When neutral Ti(V) in orthorhombic ZrTi₂VN₄ [F222, #22] (32-atom cell) is calculated with GGA-PBEsol, the density of electronic states g(E) within roughly 0.4 eV on either side of the Fermi level is 0.491 states/eV per atom, the degree of spin polarisation around E_F is -0.88 %, the total magnetic moment per cell is 0.144 μB and the largest on-site spin moment is 0.713 μB.